Computed values

Task: estimate the r2SCAN result for RaAl2Ge2 (space group P4/nmm, no. 129).
Answer: mass density 5.89 g/cm³, decomposition energy (negative if stable) 146 meV atom⁻¹, cohesive energy 3.57 eV/atom and DOS at EF 0.34 per eV per atom

Task: estimate the r2SCAN result for LuUSi (space group P4/nmm, no. 129).
Answer: mass density 11.57 g/cm³, decomposition energy (negative if stable) 46 meV atom⁻¹, cohesive energy 5.34 eV/atom and DOS at EF 0.74 per eV per atom

Q: What does r²SCAN+rVV10 give for ThNbRh (space group P4/nmm, no. 129)?
A: The mass density is 11.07 g/cm³, the decomposition energy (negative if stable) is 185 meV atom⁻¹, the cohesive energy is 6.78 eV/atom and the DOS at EF is 0.89 per eV per atom.

Task: estimate the r²SCAN+rVV10 result for Ba2OI2 (space group Ibam, no. 72).
Answer: mass density 5.10 g/cm³, decomposition energy (negative if stable) -40 meV atom⁻¹ and cohesive energy 4.55 eV/atom

Task: estimate the r²SCAN+rVV10 result for KCaP (space group P4/nmm, no. 129).
Answer: mass density 1.98 g/cm³ and cohesive energy 3.20 eV/atom

Task: estimate the r²SCAN+U result for Ba2NiO3 (space group Immm).
Answer: mass density 6.38 g/cm³

Q: What does r2SCAN give for CaGeN2 (space group I-42d)?
A: The mass density is 4.45 g/cm³ and the cohesive energy is 4.68 eV/atom.

Task: estimate the r2SCAN result for Hf2S (space group P63/mmc, no. 194).
Answer: mass density 11.11 g/cm³, cohesive energy 6.40 eV/atom and DOS at EF 0.37 per eV per atom
When it is measured, the density is 11 g/cm³ (x-ray).

Task: estimate the r2SCAN result for CsGaF4 (space group P4/mmm, no. 123).
Answer: mass density 4.76 g/cm³, decomposition energy (negative if stable) -8 meV atom⁻¹ and cohesive energy 4.20 eV/atom

Task: estimate the r2SCAN result for LaNiZn (space group P-62m, no. 189).
Answer: mass density 7.38 g/cm³, decomposition energy (negative if stable) 7 meV atom⁻¹, cohesive energy 3.70 eV/atom and DOS at EF 0.70 per eV per atom

Task: estimate the vdW-DF-cx result for BeGeCl4 (space group P21/m, no. 11).
Answer: mass density 2.54 g/cm³ and decomposition energy (negative if stable) 57 meV atom⁻¹

Q: What does r²SCAN+rVV10 give for ThO2 (space group Fm-3m)?
A: The mass density is 10.05 g/cm³, the decomposition energy (negative if stable) is -372 meV atom⁻¹ and the cohesive energy is 8.27 eV/atom.
Experimentally, it has a density of 10.01 g/cm³ (bulk density of ceramic product) and a cohesive energy of 8.022 eV per atom (heats of formation).